When a Zn atom (neighbours O at 1.77 and 1.80 Å; nearest metal Zn at 2.86 Å; 2.45 Å from the defect) at an O vacancy (charge +2; the missing O was bonded to 1 Ga and 2 Zn; nearest metals Ga at 1.8 Å, Zn at 2.1 Å, Zn at 2.5 Å, Zn at 3.2 Å and Zn at 3.6 Å) in amorphous Ga-Zn oxide (Ga:Zn = 1:5) is calculated with r2SCAN ΔSCF (remark: not checked against measurements; a learned potential made the glass; without the cell's charged background, about 0.2 eV higher per unit of positive charge), the ΔBE(Zn 2p) relative to the Zn mean in the defect-free film is 1.11 eV.
We ran r2SCAN on r2SCAN+rVV10 geometries on a surface Si atom (bonded to 3 N, and to N of the adsorbate; 0.2 Å above the adsorbate-free surface's top heavy atom) beside intact adsorbed NH3 on β-Si3N4 (10-10) surface without adsorbates (areal coverage of 0.76 per square nanometer) and found that its Si Bader charge (ground state) is 3.09 e and its Bader charge on core-ionised Si, counting the hole's positive charge is 3.08 e.
We ran DFT-r2SCAN on an O atom (bonded to 1 Ga and 3 Zn; 3.63 Å from the defect) at interstitial H (charge -1; as H on metal; nearest metals Zn at 1.6 Å, Zn at 1.7 Å, In at 3.1 Å, In at 3.4 Å and Zn at 3.4 Å) in amorphous indium gallium zinc oxide with an atomic ratio of In:Ga:Zn = 5:1:6 (remark: such values missed their lab check; a learned potential made the glass; usually not the lowest form at this charge; includes a lasting rearrangement of the glass) and found that its C_Q (e²qQ/h) of ¹⁷O is -2.77 MHz and its η (EFG) is 0.39.
When gaseous In(NCO)3 (name: tris(isocyanato)indium) is calculated with G0W0@ωB97X-D3(BJ)//ωB97X-D3(BJ) (remark: not checked against measurements), the vertical ionization energy from occupied level 2 (counted from the HOMO, degenerate levels as one) is 12.0 eV, the vertical ionization energy from occupied level 3 (counted from the HOMO, degenerate levels as one) is 15.8 eV, the vertical ionization energy from occupied level 4 (counted from the HOMO, degenerate levels as one) is 16.2 eV, the vertical ionization energy from occupied level 5 (counted from the HOMO, degenerate levels as one) is 16.5 eV, the vertical ionization energy from occupied level 6 (counted from the HOMO, degenerate levels as one) is 17.5 eV and the vertical ionization energy from occupied level 7 (counted from the HOMO, degenerate levels as one) is 17.9 eV.
We ran binary-encounter-Bethe (BEB) theory on Hartree-Fock orbitals with an ωB97M-V threshold on gaseous GeH(NH2) (name: amidohydridogermanium) (remark: this method missed its lab check) and found that its maximum of the total ionization cross section σ_ion(E) for electron collisions is 6.77 Å².
When gaseous YCl3(py) (name: trichloro(pyridine)yttrium) is calculated with ωB97M-V//ωB97X-D3(BJ), the E(cation, optimized) − E(cation, neutral geometry) is -1.05 eV and the energy of the relaxed anion relative to the anion at the neutral geometry is -0.44 eV.
We ran LAK on r2SCAN geometries on an In atom (with a share of the trapped electrons; neighbours O at 2.10, 2.16 and 2.22 Å; nearest metal In at 2.90 Å; 1.87 Å from the defect) at an O vacancy (charge 0; the missing O was bonded to 3 In; nearest metals In at 1.9 Å, In at 1.9 Å, In at 2.5 Å, In at 3.0 Å and Ga at 3.4 Å) in amorphous indium gallium zinc oxide with an atomic ratio of In:Ga:Zn = 3:2:1 (remark: such values missed their lab check, which had only other elements; a learned potential made the glass) and found that its ¹¹⁵In quadrupolar coupling constant C_Q is 319 MHz and its η (EFG) is 0.44.
We ran DFT-HSE06 on a Ti dopant on a Hf site (Ti_Hf) in zircon-type HfO4Si (charge -1, spin 1/2, about D2d symmetry, nucleus: O with 1 Si at 1.61 Å, 1 Hf at 2.08 Å and 1 Ti at 2.27 Å, 2.27 Å from the atom with the most spin, mean of 4 alike) and found that its isotropic part of the ¹⁷O hyperfine tensor is 1.89 MHz, its uniaxial hyperfine constant b of the oxygen-17 nucleus (A∥ = a + 2b) is -0.40 MHz, its quadrupolar coupling constant χ of oxygen-17 is -2.93 MHz, its quadrupole asymmetry parameter is 0.75, its spin density integrated over the atom's Voronoi cell is -0.001 electrons and its p contribution to the site's PAW-sphere spin magnetisation is -0.004 electrons.
We ran RPBE//r2SCAN+rVV10 on the reaction O(surface) + Br2(g) → 2 Br(surface) + 1/2 O2(g) on structurally rearranged, initially clean (001) face of monoclinic ZrO2 with 2.8 oxygen atoms per square nanometer each replaced by 2 Br (lateral cell area of 1.07 nm²) (remark: not checked against measurements; a rebuilt layer, which a real surface needn't reach) and found that its cumulative average reaction energy up to this coverage, starting from zero is 0.49 eV.
We ran r2SCAN-D4//ωB97X-D3(BJ) on the prereaction complex for the ligand exchange AlH(CH3)Cl(g) + AlH3(g) → AlH2Cl(g) + AlH2(CH3)(g) (2S+1 = 1) (remark: not checked against measurements) and found that its ΔH(298 K) relative to separated reactants is -145.3 kJ mol⁻¹.
We ran DFT (LDA) on (La, W) co-doped monoclinic HfO2 (P21/c) with 6.25% La and 3.12% W on the cation sites (zero pressure, one Hf29La2WO64 SQS) and found that its ⟨ε^S⟩, static relative permittivity is 18.8, its lowest principal clamped static permittivity ε^S is 15.1, its intermediate principal value of the clamped static dielectric tensor is 19.6 and its largest principal static dielectric constant at fixed strain is 21.7.
We ran optB88-vdW on rev-vdW-DF2 geometries on an ordered monolayer of the thiol C11H24OS (R-SH → RS* + ½ H2, R = 11-hydroxyundecyl) on (110) face of bare tantalum (remark: this kind of calculation missed its lab check) and found that its most favourable monolayer density in terms of energy per molecule (of 3.72, 4.35 and 5.21) is 3.72 molecules/nm².
We ran optB88-vdW//rev-vdW-DF2 on the loss of one H atom from adsorbed CH3CH2OH to the Ru(0001) surface, leaving CH3CHOH* and H*, at a PF3 precoverage of 2.9 per nm² (simulation cell of 1.02 nm² in the surface plane) (remark: the same calculation in rev-vdW-DF2 missed its lab check on clean surfaces' barriers) and found that its activation energy (E_a) relative to the adsorbed reactant state is 0.82 eV, its activation energy of the reverse reaction from the separately adsorbed products is 0.76 eV and its difference in gas-referenced transition-state energy between the covered and clean surfaces (covered − clean) is -0.18 eV.
When a threefold-coordinated Ga atom with one dangling bond and three As neighbours, near the interface between Al2O3 and In0.5Ga0.5As(110) (0.8 Å into the In0.5Ga0.5As from interface 2, the lower (110) face of In0.5Ga0.5As against Al2O3, total charge +1, reaction: Ga-H + H on an anion → bare Ga + H2) is calculated with DFT-r2SCAN (remark: one path at one site in one model; an end point may not be fully relaxed; not checked against measurements), the energy of the final state with respect to the bare neutral dangling bond, a free H2 molecule and a hole at the In0.5Ga0.5As valence band maximum is -0.92 eV.
When the Li–N complex (Li_Zn–N_O) in indium gallium zinc oxide InGaZnO4 [P2/m, #10] (ordered cation arrangement, at the O site with 2 Ga and 2 Zn nearest neighbours, mean distance 1.99 Å, net magnetization 1 μB in charge state +3 and 2 μB in charge state +2, metastable structure in charge state +2) is calculated with DFT-HSE06 (remark: one charge is never the lowest (negative U)), the configuration coordinate displacement ΔQ for the +3/+2 transition is 3.91 amu^½ Å and the largest shift in atomic position between the relaxed +3 and +2 charge states is 0.31 Å.
When amorphous Ta40W35Si25 with one W atom replaced by P (avg. over sites) is calculated with RPBE on r2SCAN geometries (remark: not checked against measurements; a learned potential made the glass; only 2 sites gave a value; sites were chosen for an easy hop of the host's atom), the ΔE‡ for the hop into a neighboring W vacancy is 0.77 eV.
We ran DFT-PBEsol on randomly placed Sb atoms on W sites in W [Im-3m, #229] (c = 3.0/100 per lattice site) and found that its N(E_F) is 0.44 states/(eV atom).
We ran r2SCAN with half a core hole on an O atom (neighbours In at 2.09 Å (which has 5 O), In at 2.11 Å (6 O), In at 2.18 Å (5 O)) in amorphous indium gallium zinc oxide with an atomic ratio of In:Ga:Zn = 1:1:2 (defect-free cell from quench 7, reconstructed into a lower-energy geometry, 1 eV spectral smearing, energy scale anchored to the experimental peak of ZnO) (remark: such values missed their lab check; a learned potential made the glass) and found that its photon energy at which the O K-edge absorption cross section first reaches 0.25 Mb is 530.84 eV, its centre of gravity of the oxygen K-edge X-ray absorption spectrum over 528–548 eV is 538.34 eV, its O K-edge XAS peak position (1st of 4 peaks) is 532.6 eV, its O K-edge NEXAFS peak energy (2nd peak out of 4) is 536.4 eV, its O K-edge XANES peak position (peak 3 of 4) is 539.5 eV and its O K-edge XAS peak position (4th of 4 peaks) is 541.1 eV.
We ran r2SCAN ΔSCF on r2SCAN+rVV10 geometries on a surface O atom (bonded to Si, and to Sb of the adsorbate; 0.3 Å below the adsorbate-free surface's top heavy atom) beside the adsorbed product of the step O-Sb(NMe2)2* + H → O-Sb(NMe2)* + HNMe2 (earlier: Sb(NMe2)3 binds at O-H and loses NMe2 as HNMe2) on OH-terminated α-cristobalite SiO2(101) bearing 4.9 single Si–OH groups per square nanometer (areal coverage of 0.61 per square nanometer) (remark: its lab check passed, but had no case like this; the product may have lower forms; less sure, as electrons probably drifted into a level that the hole pulls down) and found that its binding energy E_b of the oxygen 1s level with respect to the vacuum level of the surface without adsorbates (calibrated to one measured line) is 536.76 eV, its E_B(O 1s) − E_B(substrate O 1s) is -1.21 eV and its final-state component of the O 1s CLS (referenced to the substrate line) is -0.78 eV.
When the band of the antisymmetric deformation of CH3 bonded to C (mixed with the antisymmetric deformation of CH3 bonded to N; scissor of CH2 bonded to C and N; 9 modes per cell) at the reacting site after the step Hf(NEtMe)4 → Hf(NEtMe)3* + NEtMe* on p(2×2) asymmetric-dimer phase of bare Ge(100) (lateral cell size 1.3 nm²) is calculated with DFT-PBEsol (remark: another conformer than in r2SCAN+rVV10; the product may have lower forms), the ω_harm (intensity-weighted mean) is 1398 1/cm.
When thermal ALD of Al3Ti on Al-terminated Al3Ti(110) from Ti(N(CH3)2)3Cp, then Al(CH3)3 (doses: 10 Pa for 2 s then 100 Pa for 10 s, with 5 s purges) is calculated with a mean-field microkinetic model on rev-vdW-DF2 (worse than guessing on published processes) (remark: this model missed its lab check; the model has no sink for the precursor's carbon, so any that stays limits growth; saturation is unsure, as dense layers rebuild the surface; the cycles deposit an excess of the co-reactant's metal, with solid C favoured; the co-reactant alone keeps depositing its own metal; not yet steady), the net Al growth per cycle at 400 °C is 2.1 atoms/nm².
When the recoil ejection of O from the surface of rearranged form of fluorinated wurtzite ZnO(10-10), with F (O held by 3 O-Zn bonds to the surface, 1.73 Å below the outermost atom, knocked at 25° to the outward normal with a random open azimuth, 7.681 eV recoil, single trajectory, 1.34 nm² slab cell, 0 K) is calculated with r2SCAN molecular dynamics, the normal kinetic energy of the O atom at 6.72 fs is 5.27 eV, the normal kinetic energy of the O atom at 13.41 fs is 3.27 eV, the normal kinetic energy of the O atom at 22.23 fs is 1.51 eV, the normal kinetic energy of the O atom at 35.85 fs is 0.79 eV, the normal kinetic energy of the O atom at 55.68 fs is 0.41 eV and the normal kinetic energy of the O atom at 81.44 fs is 0.30 eV.
When Cr diffusion by exchange with a vacancy in molybdenum carbide MoC [P-6m2, #187] (Mo-site substitutional–vacancy pair, vacancy also on the Mo site) is calculated with optB86b-vdW on r2SCAN geometries (remark: not checked against measurements; activation energies built on it missed their lab check), the barrier to migration parallel to the (001) plane is 3.09 eV, the upper bound on the barrier to 3D long-range migration, E_m is 3.40 eV and the peak energy of the highest impurity–vacancy exchange step, measured from the most strongly bound impurity–vacancy pair is 2.76 eV.
When a shorted capacitor of polar (Pca21) Hf0.5Zr0.5O2 (001) on Ti-ended TiN(111) and under RuAl(110) (8 cation planes thick, ordered alloy, rock-salt TiN and CsCl-type RuAl strained to fit the film, abrupt single-domain model, polarization counted from cubic fluorite, at the top electrode) is calculated with LDA on r2SCAN+rVV10 geometries (remark: the same calculation in r2SCAN+rVV10 missed its lab check; includes any change in the interface's bonding), the electron barrier with polarization pointing away from the electrode minus that with it pointing toward the electrode is -0.30 eV.
We ran DFT-PBEsol on the band of the Si-H stretch of SiH bonded to three Si (one mode per cell) at the reacting site after the step SiH2Cl2(g) → SiH2Cl* + Cl* (at two neighbouring top atoms (bare Si and bare Si)) on otherwise H-covered Si(111) (1.2 nm² cell) (remark: not checked against measurements; the product may have lower forms; rough, from few k-points) and found that its infrared band strength per cell, summed over the two in-plane axes is 1.0 km/mol.
We ran HISS on a Zn dopant on an Y site (Zn_Y) in cubic O3Y2 [Ia-3, #206] (at the Y site with 6 O neighbors (average distance 2.28 Å), spin moment 1 μB in the 0 charge state and 0 μB in the -1 charge state) (remark: the same atoms are lower as another defect; the host also self-traps holes; such barriers missed their lab check, and real ones can be far lower) and found that its activation barrier for capture of a hole at charge -1, Marcus model is 0.02 eV.
We ran RPBE//rev-vdW-DF2 on Ni(tmeda)Cl2(ads) + B(ads) → Ni(tmeda)Cl(ads) + BCl(ads) on Ni(111) (tmeda: tetramethylethylenediamine) (remark: this method puts whole depositions too far uphill) and found that its ΔE of reaction with adsorbates at infinite separation is -1.79 eV.
We ran r2SCAN+rVV10 on the reaction InMe3 → InMe2* + Me* (dissociative adsorption) on unpassivated InAs(110) surface (1.57 nm² slab cell) and found that its ΔZPE_ads before reaction is 0.04 eV and its change in zero-point energy from the separated reactants to the product is 0.04 eV.
We ran HSE06 ΔSCF on r2SCAN+rVV10 geometries on a C atom (in C9H17N2Zr; bonded to H, 2 C and Zr; one of 5 alike) of the adsorbed product of the step ZrCp(NMe2)3 → Zr(C5H5)(NMe2)2* + NMe2* on pristine monoclinic HfO2(-111) (areal coverage of 0.76 per square nanometer) (remark: not checked against measurements; the product may have lower forms) and found that its C 1s CLS vs. gaseous ZrCp(NMe2)3 (C bonded to H, 2 C and Zr) is 0.37 eV.
When interstitial O near the interface of SiO2 on the polar faces of 4H-SiC (0.6 Å into the amorphous SiO2 from interface 2, the C face, (000-1), of 4H-SiC against SiO2, bonded to 1 C + 2 Si at charge +2, bonded to 2 Si at charge -2) is calculated with HISS (remark: one site in one model; a metastable level in HSE06; its depth differs with its charge; the same calculation in HSE06 missed its lab check), the +2/+1 CTL referenced to the 4H-SiC VBM is 0.86 eV.
When the Te–vacancy complex (Te_As–Va_Ga) in gallium arsenide GaAs (charge 0, spin 1, about C3v symmetry, nucleus: Ga with 4 As at 2.45 to 2.46 Å, 4.82 Å from the atom with the most spin, mean of 6 alike) is calculated with PBEsol on HSE06 geometries (remark: the ground state is unsure; probably depends on the cell's size; the isotropic part lacks core polarization), the gallium-69 contact hyperfine constant is -4.45 MHz and the Ga-69 dipolar hyperfine constant A_dip (A∥ = A_iso + 2A_dip) is 0.23 MHz.
When Al-doped wurtzite CdS (P6₃mc) with Al on 2.78% of the Cd sites (5.5×10²⁰ cm⁻³) (regular array of uncharged dopant atoms, r2SCAN+rVV10-optimized cell of the undoped host, spin-orbit effects omitted) is calculated with TASK on r2SCAN geometries (remark: not checked against measurements), the E_V(doped) − E_V(undoped) with the host cores aligned is -0.038 eV, the Bloch character retained by the valence band edge is 91 %, the projection of the VBM state onto Al is 0.0 %, the conduction-band shift ΔE_c relative to the undoped crystal, aligned at the host cores is -0.083 eV, the unfolded spectral weight of the conduction band minimum is 99 % and the atom-projected weight of Al at the conduction band edge E_C is 0.9 %.